DFT results

Within DFT-r2SCAN, Na2ReO3 (C2/m) is found to have a net magnetization of 0.0 μB per atom.

GaAlAsP (I212121) was studied in DFT-HSE06, where its theoretical VBM–CBM gap equals 2.1 eV.

Within DFT-r2SCAN, NdNiAl4 (Cmcm) (remark: 4f moments left out) is found to have a net magnetization of 0.0 μB per atom.

Sc16InGe7Se32 (P-43m) was studied in DFT-r2SCAN, where its ΔEf equals -1.4 eV atom⁻¹.